DFT (r2SCAN) run on Pt2Pd7 in P-31m, (11-20) surface, 7.1 Å film finished: surface energy per unit area = 1.81 J m-2
optPBE-vdW run on epsilon-In2S3(11-20) slab, 9.9 Å film finished: surface energy per unit area = 0.59 J m-2
hybrid DFT (HSE06) run on CaTaGe(101) slab in P4/nmm, #129, 14.3 Å film (remark: doubtful: it includes the strain energy of another functional's geometry) finished: surface energy per unit area = 1.71 J m-2
r²SCAN+SOC run on W5As4 in I4/m, (110) surface, 6.8 Å film (remark: doubtful: it includes the strain energy of another functional's geometry) finished: surface energy per unit area = 1.18 J m-2
PET-OMAD-S (machine-learned potential) run on Sr2Ag in C2/m, (010) surface, 8.6 Å film finished: surface energy per unit area = 0.45 J m-2
r²SCAN+rVV10 run on La4Cu2O(100) slab in I4/mmm, #139, 4.9 Å film finished: surface energy per unit area = 0.98 J m-2
PET-MAD-S 1.6 (machine-learned potential) run on NaLi2Sb(110) slab in Fm-3m, #225, 16.7 Å film finished: surface energy per unit area = 0.57 J m-2
DFT (r2SCAN) run on Pt2ZnGe2 in P-3m1, (0001) surface, 10.3 Å film finished: surface energy per unit area = 0.53 J m-2
vdW-DF3-opt2 run on SrAg2GaSn(010) slab in Imm2, #44, 9.0 Å film (remark: doubtful: it includes the strain energy of another functional's geometry) finished: surface energy per unit area = 0.87 J m-2
r²SCAN+SOC run on HfTiTa2Ge2(100) slab in I4mm, #107, 3.8 Å film (remark: doubtful: it includes the strain energy of another functional's geometry) finished: surface energy per unit area = 2.32 J m-2
DFT (r2SCAN) run on La2WN4(001) slab in Fddd, #70, 9.8 Å film finished: surface energy per unit area = 1.03 J m-2
SevenNet-l3i5 (machine-learned potential) run on LaCoAl in P21/c, (001) surface, 10.1 Å film finished: surface energy per unit area = 1.11 J m-2
hybrid DFT (HSE06) run on CrNiP(010) slab in Pnma, #62, 5.2 Å film (remark: not the ground state; doubtful: it includes the strain energy of another functional's geometry) finished: surface energy per unit area = 1.73 J m-2
PET-OMAD-S (machine-learned potential) run on LaScCu4(10-10) slab in P6/mmm, #191, 11.0 Å film finished: surface energy per unit area = 1.39 J m-2
hybrid DFT (HSE06) run on Li2PtAl in F-43m, (110) surface, 8.5 Å film (remark: doubtful: it includes the strain energy of another functional's geometry) finished: surface energy per unit area = 1.10 J m-2
SevenNet-0 (machine-learned potential) run on V7Rh(100) slab in I4/mmm, #139, 6.3 Å film finished: surface energy per unit area = 2.64 J m-2
DFT (PBEsol) run on BaPt4Si4(001) slab in I4/m, #87, 9.2 Å film finished: surface energy per unit area = 1.16 J m-2
optB86b-vdW run on Cd2HgS2Te in Imm2, (100) surface, 12.9 Å film (remark: doubtful: it includes the strain energy of another functional's geometry) finished: surface energy per unit area = 0.38 J m-2
DFT (PBEsol) run on MoCo3Ni4 in I4/mmm, (100) surface, 5.2 Å film finished: surface energy per unit area = 2.93 J m-2
DFT (PBEsol) run on Sr2NbN3(001) slab in C2/c, #15, 12.5 Å film finished: surface energy per unit area = 0.92 J m-2
DFT (PBEsol) run on Ti2Sn in P63/mmc, (10-10) surface, 16.3 Å film finished: surface energy per unit area = 1.90 J m-2
hybrid DFT (HSE06) run on LiLa2TaO6(11-20) slab in R-3, #148, 11.3 Å film (remark: doubtful: it includes the strain energy of another functional's geometry) finished: surface energy per unit area = 0.82 J m-2
hybrid DFT (HSE06) run on MgTiAuAg in F-43m, (110) surface, 6.8 Å film (remark: doubtful: it includes the strain energy of another functional's geometry) finished: surface energy per unit area = 1.32 J m-2
DFT (PBEsol) run on RbK2P(110) slab in Fm-3m, #225, 8.4 Å film finished: surface energy per unit area = 0.32 J m-2
HISS run on Y3CuZn2 in P4/mmm, (101) surface, 6.6 Å film (remark: doubtful: it includes the strain energy of another functional's geometry) finished: surface energy per unit area = 1.38 J m-2
PET-OMat-S (machine-learned potential) run on CoNiW2P4(11-20) slab in P-3m1, #164, 8.2 Å film finished: surface energy per unit area = 1.85 J m-2
DFT (PBEsol) run on LaIrCoO6 in P312, (11-20) surface, 7.6 Å film (remark: doubtful) finished: surface energy per unit area = 1.25 J m-2
hybrid DFT (HSE06) run on K3Cl2I(11-20) slab in P-3m1, #164, 6.9 Å film finished: surface energy per unit area = 0.22 J m-2
HSE03 run on Hf5Te4(110) slab in I4/m, #87, 15.0 Å film (remark: doubtful: it includes the strain energy of another functional's geometry) finished: surface energy per unit area = 0.54 J m-2
DFT (r2SCAN) run on Cd5S2Te3(100) slab in Imm2, #44, 8.8 Å film finished: surface energy per unit area = 0.29 J m-2
DFT (PBEsol) run on RuGa2 in Fddd, (001) surface, 6.5 Å film finished: surface energy per unit area = 1.90 J m-2
vdW-DF3-opt2 run on BaBi3(311) slab in Pm-3m, #221, 9.1 Å film (remark: doubtful: it includes the strain energy of another functional's geometry) finished: surface energy per unit area = 0.49 J m-2